PBE gives the point defect C_Si^{0} (next to 4 Ge) in Si2CGe (P3m1) (32-atom cell) (remark: doubtful) a density of states within about 0.4 eV of the Fermi level of 0.173 states/eV per atom. MEAM (force field) predicts that NiFe(010) surface (Cmmm) (10.8 Å film) has a surface energy of 2.09 J/m2.